{"compound": "Al2Pt4TiY", "space_group": "P-6m2, hexagonal", "method": "r2SCAN meta-GGA", "density [g/cm³]": 11.65, "mean distance to the nearest neighbour [Å]": 2.636, "lattice constant a [Å]": 4.247, "lattice constant c [Å]": 8.860, "mean distance from the Ti site to its 14 nearest neighbours [Å]": 2.984}
{"compound": "Sc3TlC", "space_group": "Pm-3m", "method": "DFT (PBEsol)", "density [g/cm³]": 6.389, "mean distance to the nearest neighbour [Å]": 2.438, "lattice constant a [Å]": 4.503, "mean distance from the Sc site to its 2 nearest neighbours [Å]": 2.251, "measured": "a = 4.517 Å (cubic antiperovskite)"}
{"compound": "La2Sr", "space_group": "I4/mmm, tetragonal", "method": "DFT (PBEsol)", "density [g/cm³]": 5.202, "mean distance to the nearest neighbour [Å]": 3.605, "lattice constant a [Å]": 3.736, "lattice constant c [Å]": 16.71, "mean distance from the Sr site to its 8 nearest neighbours [Å]": 3.867}
{"compound": "GaAgLaCa", "space_group": "F-43m, cubic", "method": "r2SCAN meta-GGA", "density [g/cm³]": 5.670, "mean distance to the nearest neighbour [Å]": 3.237, "lattice constant a [Å]": 7.475, "mean distance from the Ag site to its 8 nearest neighbours [Å]": 3.237}
{"compound": "TlCu3O2", "space_group": "P2", "system": "at 20 GPa", "method": "r2SCAN meta-GGA", "density [g/cm³]": 10.03, "mean distance to the nearest neighbour [Å]": 1.997, "change in volume [%]": -26.80}
{"compound": "AlZnAuSc", "space_group": "F-43m, cubic", "method": "r2SCAN meta-GGA", "density [g/cm³]": 8.243, "mean distance to the nearest neighbour [Å]": 2.797, "lattice constant a [Å]": 6.458, "mean distance from the Au site to its 8 nearest neighbours [Å]": 2.797}
{"compound": "ordered Mg3Al0.5Ga0.5", "space_group": "P4/mmm, tetragonal", "method": "r2SCAN meta-GGA", "density [g/cm³]": 2.482, "mean distance to the nearest neighbour [Å]": 3.054, "lattice constant a [Å]": 4.328, "lattice constant c [Å]": 8.663, "mean distance from the Ga site to its 12 nearest neighbours [Å]": 3.055}
{"compound": "TiPdNiGa", "space_group": "F-43m", "method": "r2SCAN meta-GGA", "density [g/cm³]": 8.532, "mean distance to the nearest neighbour [Å]": 2.614, "lattice constant a [Å]": 6.037, "mean distance from the Ga site to its 8 nearest neighbours [Å]": 2.614}
{"compound": "NbVC", "space_group": "R3m, rhombohedral", "method": "r2SCAN meta-GGA", "density [g/cm³]": 6.837, "mean distance to the nearest neighbour [Å]": 2.072, "lattice constant a [Å]": 3.055, "lattice constant c [Å]": 14.05, "mean distance from the V site to its 3 nearest neighbours [Å]": 2.015}
{"compound": "ordered HgS0.8Te0.2", "space_group": "I-4, tetragonal", "method": "r2SCAN meta-GGA", "density [g/cm³]": 7.546, "mean distance to the nearest neighbour [Å]": 2.583, "lattice constant a [Å]": 9.552, "lattice constant c [Å]": 6.072, "mean distance from the Hg site to its 4 nearest neighbours [Å]": 2.626}
{"compound": "Al3LiAs2Se2", "space_group": "P-4m2, tetragonal", "method": "r2SCAN meta-GGA", "density [g/cm³]": 3.575, "mean distance to the nearest neighbour [Å]": 2.448, "lattice constant a [Å]": 3.973, "lattice constant c [Å]": 11.64, "mean distance from the Li site to its 4 nearest neighbours [Å]": 2.532}
{"compound": "ordered K0.25Na0.25Li0.5BeSb", "space_group": "C2/m, monoclinic", "method": "DFT (PBEsol)", "density [g/cm³]": 4.052, "mean distance to the nearest neighbour [Å]": 2.651, "lattice constant a [Å]": 17.98, "lattice constant b [Å]": 4.144, "lattice constant c [Å]": 7.176, "β of the conventional cell [°]": 113.3}